First-principles data

Task: estimate the r²SCAN result for YB<sub>2</sub>C<sub>2</sub> [#140].
Answer: (ρλ)_max (worst transport axis) 14.6 ×10⁻¹⁶ Ω m²

Task: estimate the r²SCAN result for Mg<sub>2</sub>FeIr<sub>5</sub>Si<sub>2</sub> [#127].
Answer: (ρλ)_max (worst transport axis) 55.0 ×10⁻¹⁶ Ω m² and transport spin polarisation 34 %

Q: What does r²SCAN give for Y4NiB14 [P4/mnc]?
A: The (ρλ)_max (worst transport axis) is 47.7 ×10⁻¹⁶ Ω m².

Q: What does r²SCAN give for La11Ni4Ge6 [C2/m]?
A: The (ρλ)_max (worst transport axis) is 111 ×10⁻¹⁶ Ω m².